GeSiO4 [No. 18], (010) face, 4.7 Å thick layer
functional: PBE
calculated bandgap: 3.6 eV